Simulation summary

r²SCAN run on monoclinic ZrCoPd2 (space group Cm) finished: formation energy from the elements = -0.56 eV/atom
r2SCAN+rVV10 run on rock-salt SnP finished: bulk modulus = 85 GPa
r²SCAN run on orthorhombic CdCr3S4 (space group Pmn21) finished: average volume per atom = 19.9 A^3/atom
r2SCAN+U run on triclinic Mn3FeV2F12 (space group P-1) finished: bulk modulus = 91 GPa
r2SCAN+rVV10 run on Tl4TiO4 (space group P-1) finished: mass per unit volume = 8.72 g/cm^3, energy relative to the most stable decomposition products = 6 meV per atom, cohesive energy = 4.47 eV/atom
the learned potential PET-MAD, at its own relaxed structure and not DFT's run on orthorhombic HfSn2 (space group Cmcm) finished: volume after relaxation with a machine learning potential = 22.65 A^3/atom, E_f (MLIP energies, MLIP-relaxed geometries) = -0.220 eV/atom, ML-potential decomposition energy (negative if stable, all structures relaxed with the same potential) = 51 meV per atom
r²SCAN run on V11Mn8Al5 (space group P4/mmm) finished: net spin moment = 0.52 Bohr magnetons per atom
r²SCAN run on monoclinic Yb2MoN4 (space group P21/c) finished: theoretical Eg (direct) = 0.29 eV
HSE run on monoclinic Lu3RhO6 (space group P21/c) finished: theoretical Eg (direct) = 3.87 eV, theoretical energy gap including spin-orbit interaction = 3.72 eV
r²SCAN run on cubic Sc4MnRh6Si6 (space group Im-3m) finished: largest local moment = 3.46 μ_B, volume magnetization μ0M = 0.00 T, magnitude of the spin polarization at the Fermi level = 0.00 %, energy of the lowest non-ferromagnetic order relative to the ferromagnetic state = -38 meV per magnetic atom
r²SCAN run on tetragonal LiBe4H5(BH4)4 (space group I4), (110) slab (remark: perhaps lowered by a distortion) finished: surface energy per unit area = 0.07 J/m^2
r2SCAN+rVV10 run on monoclinic RhVS4 (space group P2/m) finished: average volume per atom = 17.2 A^3/atom
r2SCAN+rVV10 run on monoclinic SbO(AsO4) (space group C2/c), no spin finished: formation energy from the elements = -1.43 eV/atom
r²SCAN run on hexagonal Ti3Ta3Mn6Ge5Si (space group P-62m) finished: modulus of rigidity (G) = 91 GPa, modulus of elasticity = 225 GPa
HSE run on tetragonal ScIrO4 (space group I41md) finished: mean altermagnetic spin-splitting energy calculated with the HSE06 hybrid functional = 0.139 eV
r²SCAN run on tetragonal ScCoPt2 (space group I4/mmm) finished: formation energy from the elements = -0.80 eV/atom